Simulation summary

compound	space group	functional	electronic density of states N(E_F) with SO coupling [per eV per atom]
Ca-Ga-Sn compound CaGaSn₂	No. 123	DFT-r2SCAN	0.40
bismuth niobium telluride BiNb₆Te₈	No. 147	DFT-r2SCAN	0.67